First-principles data

PET-MAD-S 1.6 (machine-learned potential) predicts that Ta2W2CN3 [Fmm2] has a polycrystalline transverse sound velocity of 3.423 km/s and a Debye temperature (elastic) of 514.7 K. PET-OMAD-S+D3(BJ) (machine-learned potential) gives Pb₄Hf₃ZrS₁₂ [Pm, monoclinic] a polycrystalline transverse sound velocity of 1.958 km/s and a Debye temperature (elastic) of 232.4 K. PBEsol gives CsKS₃ [Cmc2₁, orthorhombic] a polycrystalline transverse sound velocity of 1.722 km/s and a Debye temperature (elastic) of 184.7 K. MACE-MPA-0+D3(BJ) (machine-learned potential) predicts that BaSnHfZrO₆ [Fmm2, orthorhombic] has a polycrystalline transverse sound velocity of 3.005 km/s and a Debye temperature (elastic) of 407.3 K.